Computed values

## CaMgAg6 (Pmm2)
r²SCAN results
worst-axis resistivity scaling figure of merit ρ0 × λ: 15.7 ×10⁻¹⁶ Ω m²

## Sc₄GeSe₃ (I4/mmm)
r²SCAN results
worst-axis resistivity scaling figure of merit ρ0 × λ: 22.1 ×10⁻¹⁶ Ω m²

## ScRuGa (P6̄2m)
r²SCAN results
worst-axis resistivity scaling figure of merit ρ0 × λ: 36.6 ×10⁻¹⁶ Ω m²

## Rh₄GaAs (Pmc2₁)
r²SCAN results
worst-axis resistivity scaling figure of merit ρ0 × λ: 19.0 ×10⁻¹⁶ Ω m²

## Pt3In2Bi (Cmcm)
r²SCAN results
worst-axis resistivity scaling figure of merit ρ0 × λ: 18.4 ×10⁻¹⁶ Ω m²

## Sc3Pd2PtIn3 (P-62m)
r²SCAN results
worst-axis resistivity scaling figure of merit ρ0 × λ: 21.0 ×10⁻¹⁶ Ω m²

## LiDySn (P6₃mc)
r²SCAN results
worst-axis resistivity scaling figure of merit ρ0 × λ: 72.3 ×10⁻¹⁶ Ω m²

## Y₂NiRh₄As₃ (P4̄m2)
r²SCAN results
worst-axis resistivity scaling figure of merit ρ0 × λ: 33.6 ×10⁻¹⁶ Ω m²
spin polarization P of the electric current: 29 %

## WPt6Ga (P4/mmm)
r²SCAN results
worst-axis resistivity scaling figure of merit ρ0 × λ: 48.3 ×10⁻¹⁶ Ω m²

## Zr₅SiSb₂ (I4/mcm)
r²SCAN results
worst-axis resistivity scaling figure of merit ρ0 × λ: 31.1 ×10⁻¹⁶ Ω m²

## FeCoIr₂ (P4/mmm)
r²SCAN results
worst-axis resistivity scaling figure of merit ρ0 × λ: 12.1 ×10⁻¹⁶ Ω m²

## Hf₃Ni₇P₄ (C2/m)
r²SCAN results
worst-axis resistivity scaling figure of merit ρ0 × λ: 36.1 ×10⁻¹⁶ Ω m²

## Nd₅Si₃C (P6₃/mcm)
r²SCAN results
worst-axis resistivity scaling figure of merit ρ0 × λ: 81.8 ×10⁻¹⁶ Ω m²

## Ba2Mg3Pt2 (C2/m)
r²SCAN results
worst-axis resistivity scaling figure of merit ρ0 × λ: 33.2 ×10⁻¹⁶ Ω m²

## TiNi3Zn2 (P4/mmm)
r²SCAN results
worst-axis resistivity scaling figure of merit ρ0 × λ: 12.7 ×10⁻¹⁶ Ω m²
spin polarization P of the electric current: 16 %

## MnIr2 (Cm)
r²SCAN results
worst-axis resistivity scaling figure of merit ρ0 × λ: 29.8 ×10⁻¹⁶ Ω m²

## La2IrZn7 (P-4m2)
r²SCAN results
worst-axis resistivity scaling figure of merit ρ0 × λ: 33.1 ×10⁻¹⁶ Ω m²

## Sc4IrTe (Pnma)
r²SCAN results
worst-axis resistivity scaling figure of merit ρ0 × λ: 69.9 ×10⁻¹⁶ Ω m²

## Ca₂Cu₃Ga₄Si (P4̄m2)
r²SCAN results
worst-axis resistivity scaling figure of merit ρ0 × λ: 20.7 ×10⁻¹⁶ Ω m²

## Cu2Ag7 (I4/mmm)
r²SCAN results
worst-axis resistivity scaling figure of merit ρ0 × λ: 9.37 ×10⁻¹⁶ Ω m²

## Sr2ZnTaO6 (P21/c)
r²SCAN results
worst-axis resistivity scaling figure of merit ρ0 × λ: 36.7 ×10⁻¹⁶ Ω m²
spin polarization P of the electric current: -99 %

## BaSrGe₂ (Pmc2₁)
r²SCAN results
worst-axis resistivity scaling figure of merit ρ0 × λ: 100 ×10⁻¹⁶ Ω m²

## Nb2PtSi2 (C2/m)
r²SCAN results
worst-axis resistivity scaling figure of merit ρ0 × λ: 64.7 ×10⁻¹⁶ Ω m²

## SrPd₂Sn (R3̄m)
r²SCAN results
worst-axis resistivity scaling figure of merit ρ0 × λ: 39.5 ×10⁻¹⁶ Ω m²

## Y₅Ga₂ (C2/c)
r²SCAN results
worst-axis resistivity scaling figure of merit ρ0 × λ: 98.5 ×10⁻¹⁶ Ω m²
spin polarization P of the electric current: 80 %

## CoNiCuGe₂ (Pmma)
r²SCAN results
worst-axis resistivity scaling figure of merit ρ0 × λ: 25.0 ×10⁻¹⁶ Ω m²

## Sc₆PtBi₂ (P6̄2m)
r²SCAN results
worst-axis resistivity scaling figure of merit ρ0 × λ: 54.2 ×10⁻¹⁶ Ω m²
spin polarization P of the electric current: 63 %

## Sr2FeHfO6 (P4/mmm)
r2SCAN+U results
worst-axis resistivity scaling figure of merit ρ0 × λ: 102 ×10⁻¹⁶ Ω m²
spin polarization P of the electric current: 100 %

## Sr₃RuO₆ (R3̄)
r²SCAN results
worst-axis resistivity scaling figure of merit ρ0 × λ: 151 ×10⁻¹⁶ Ω m²
spin polarization P of the electric current: 100 %

## TlNi₂Se₂ (I4/mmm)
r²SCAN results
worst-axis resistivity scaling figure of merit ρ0 × λ: 45.0 ×10⁻¹⁶ Ω m²

## β-gold monoselenide
r²SCAN results
worst-axis resistivity scaling figure of merit ρ0 × λ: 383 ×10⁻¹⁶ Ω m²

## La5YMg4 (P4/mmm)
r²SCAN results
worst-axis resistivity scaling figure of merit ρ0 × λ: 85.2 ×10⁻¹⁶ Ω m²
spin polarization P of the electric current: 11 %